Calculated properties

r2SCAN+rVV10 gives Co substituting for Rh in LiZrRhSn (F-43m) (1 in 8) a substitution energy E_sub of 1.48 eV.
r²SCAN gives Nb-site Fe (FeNb) in NbTa₂O₆ (P4₂/mnm) (1 in 4) a unit-cell parameter a of 4.912 angstrom, a unit-cell parameter c of 8.801 angstrom, an average distance from the dopant site to its 6 nearest neighbors of 2.149 angstrom and a per-atom volume change ΔV/V_0 of -0.138 %.
HSE predicts that vanadium-site Nb (Nb_V) in V₂NAs (P6₃/mmc) (1 in 16) has a mean density of states in a window of roughly ±0.4 eV centred on E_F of 0.578 states/eV per atom.
HSE gives Sn2GeSi (P-3m1) a calculated energy gap of 0.00 eV.
r²SCAN predicts that Cd substituting for La in MgLa2GeO6 (R-3) (1 in 6) has a total magnetization of the cell of 0.988 μ_B and a maximum site-projected spin moment of 0.074 μ_B.
optB88-vdW gives a neutral I vacancy defect (VI) (site 1 of 3) in ordered Na₀.₈Li₀.₂I (Immm) (50-atom cell) a calculated largest energy gap near the Fermi level of 3.002 eV and a calculated energy separation between the highest filled and lowest empty states of 0.390 eV.
r2SCAN+D3(BJ)-ATM gives the (001) surface of NbGa (I41/amd) (4.9 Å film) a mean density of states in a window of roughly ±0.2 eV centred on E_F of 0.334 states/eV per atom.
r²SCAN gives a VB₃(001) slab (C2/m) (5.5 Å film) a calculated energy gap of 0.00 eV.
r²SCAN predicts that tetragonal Heusler Rh₂MnSb has a unit-cell parameter a of 4.160 angstrom, a unit-cell parameter c of 7.071 angstrom, a calculated density of 10.38 g/cm^3, an average distance from each atom to its closest neighbor of 2.730 angstrom and a min. internuclear distance of 2.730 angstrom.
GGA-PBEsol gives Co₆Ti₄ScMg (I4/mmm) an atomic volume of 13.1 Å^3/atom.
r2SCAN+rVV10 gives a Zn₆TiZr₅(010) slab (Cmmm) (6.9 Å film) a specific surface energy of 2.02 J/m^2.
HSE gives O-site F (F_O) (site 2 of 2) in MoV₂TaO₆ (P1) (1 in 18) (remark: doubtful) a calculated largest energy gap near the Fermi level of 1.204 eV, a calculated energy separation between the highest filled and lowest empty states of 1.204 eV, a total magnetization of the cell of 8 μ_B and a maximum site-projected spin moment of 2.483 μ_B.
r2SCAN+SOC gives Ti-site Sn (SnTi) (site 1 of 2) in BiTi₄N₂S (P6̄m2) (1 in 16) a mean density of states in a window of roughly ±0.4 eV centred on E_F of 0.512 states/eV per atom.
r²SCAN predicts that an InCu₃Au₂(101̄0) slab (P6̄2m) (17.0 Å film) (remark: doubtful: the cells may differ in a second way, such as a distortion that only some of them made, so their differences needn't come from the stated change) has a mean density of states in a window of roughly ±0.2 eV centred on E_F of 0.273 states/eV per atom.
GGA-PBEsol gives PtZr₄Si (P4/mcc) a mean density of states in a window of roughly ±0.4 eV centred on E_F of 0.993 states/eV per atom.
r2SCAN+rVV10 gives In-site Cd (CdIn) (site 1 of 2) in InScYN₃ (C2) (1 in 6) a substitution energy E_sub of 1.75 eV.